First-principles data

When a shorted capacitor of polar (Pca21) Hf0.5Zr0.5O2 (111) between Ru(0001) electrodes (6 cation planes thick, ordered alloy, hcp Ru strained to fit the film, abrupt single-domain model, polarization counted from cubic fluorite, with Mo in place of all the outermost cations and 1 O added for each outermost cation at its top interface) is calculated with PBEsol on r2SCAN+rVV10 geometries (remark: not checked against measurements), the energy difference between the polarities (polarized up minus down) is -0.64 J/m².

When an MFM capacitor at V = 0 (film: Pca21 HfO₂ (001), both electrodes: Mo (110)) (8 cation planes thick, bcc Mo strained to fit the film, abrupt single-domain model, polarization counted from cubic fluorite, with 1 O added for each outermost cation at its top interface) is calculated with RPBE on r2SCAN+rVV10 geometries (remark: not checked against measurements; an energy is sensitive to the k-mesh), the energy difference between the polarities (polarized up minus down) is -0.20 J/m².

We ran RPBE on r2SCAN+rVV10 geometries on t-PbZr₀.₅Ti₀.₅O₃(001) (space group P4mm) between TiC(001) electrodes in short circuit (16 cation planes thick, ending in (Zr,Ti)O2 below and PbO above, ordered alloy, rock-salt TiC strained to fit the film, abrupt single-domain model) (remark: not checked against measurements; the electrode is strained by up to 7.7%) and found that its energy difference between the polarities (polarized up minus down) is 0.26 J/m².

When a shorted capacitor of polar (Pca21) Hf0.5Zr0.5O2 (001) between RuAl(110) electrodes (8 cation planes thick, ordered alloy, CsCl-type RuAl strained to fit the film, abrupt single-domain model, polarization counted from cubic fluorite, with 1/2 O added for each outermost cation at its top interface) is calculated with PBEsol with a finer k-mesh on r2SCAN+rVV10 geometries (remark: not checked against measurements), the energy difference between the polarities (polarized up minus down) is -0.23 J/m².

We ran spin-polarized r2SCAN+rVV10 on geometries relaxed without spin on a ferroelectric Pca2_1 Hf₀.₅Zr₀.₅O₂(001) film sandwiched between Ti-terminated TiN(111) electrodes under short-circuit conditions (8 cation planes thick, ordered alloy, rock-salt TiN strained to fit the film, abrupt single-domain model, polarization counted from cubic fluorite, with W in place of the metal of the electrode's first plane at its top interface) (remark: not checked against measurements) and found that its energy difference between the polarities (polarized up minus down) is -1.30 J/m².

When a shorted capacitor of polar (Pca21) Hf0.5Zr0.5O2 (001) between W(110) electrodes (8 cation planes thick, ordered alloy, bcc W strained to fit the film, abrupt single-domain model, polarization counted from cubic fluorite, with Zr in place of all the outermost cations at its top interface) is calculated with PBEsol with a finer k-mesh on r2SCAN+rVV10 geometries (remark: not checked against measurements), the energy difference between the polarities (polarized up minus down) is -0.01 J/m².

When a Pca2_1 Hf₀.₅Zr₀.₅O₂(111) ferroelectric capacitor with Rh(111) electrodes under short-circuit boundary conditions (6 cation planes thick, ordered alloy, fcc Rh strained to fit the film, abrupt single-domain model, polarization counted from cubic fluorite, with 1/2 F added for each outermost cation at its top interface) is calculated with PBEsol with a finer k-mesh on r2SCAN+rVV10 geometries (remark: not checked against measurements), the energy difference between the polarities (polarized up minus down) is -0.11 J/m².

When the Pt(111)/w-Al₀.₆₇Sc₀.₃₃N(0001)/Pt(111) capacitor in short circuit (8 cation planes thick, ordered alloy with zigzag chains of the rarer cation, fcc Pt strained to fit the film, abrupt single-domain model, with Sc in place of all the outermost cations at its top interface) is calculated with spin-polarized r2SCAN+rVV10 on geometries relaxed without spin (remark: not checked against measurements), the energy difference between the polarities (polarized up minus down) is -0.78 J/m².